crystal & system & theory & remark & result \\
\hline
SiO$_{2}$ (amorphous, densified) & one H2O molecule & rev-vdW-DF2 on r2SCAN+rVV10 geometries & not checked against measurements; the glass is a bond-switching model; in some cells a lower path may be missing & activation energy for permeation, from the gas phase to the top of the easiest path through the glass (median of 5 cells) 0.87 eV; migration barrier from the lowest-energy site to the highest saddle point on the most favorable path through the glass, median across 5 simulation cells 1.36 eV \\
organosilicate glass (SiCOH) with two methyl groups to three Si (modelled as Si27C18O45H54) & one Ne atom, at one cell's bottleneck, centred 1.65 Å from the nearest atom of the undisturbed glass, closest contact Ne to H 2.28 Å & rev-vdW-DF2 on r2SCAN+rVV10 geometries & not checked against measurements; the glass is a bond-switching model; the top is approximate, as no saddle converged & activation energy of permeability (peak of the lowest-barrier path across the glass, gas-phase reference) 0.11 eV; activation energy for diffusion, from the most stable site to the top of the easiest path through the glass 0.22 eV \\
Si$_{4}$O$_{5}$N$_{2}$ (amorphous) & one H2O molecule, at one cell's bottleneck, in a ring of 9 Si, 2 N and 7 O atoms, centred 2.12 Å from the nearest atom of the undisturbed glass, closest contact O to Si 2.03 Å & r2SCAN+rVV10 & not checked against measurements; a learned potential made the glass; for the intact gas, which may also react with the glass; a lower path may be missing; the top is approximate, as no saddle converged & activation energy of permeability (peak of the lowest-barrier path across the glass, gas-phase reference) 0.06 eV; activation energy for diffusion, from the most stable site to the top of the easiest path through the glass 1.22 eV; ZPVE contribution to the permeation energy barrier 0.12 eV \\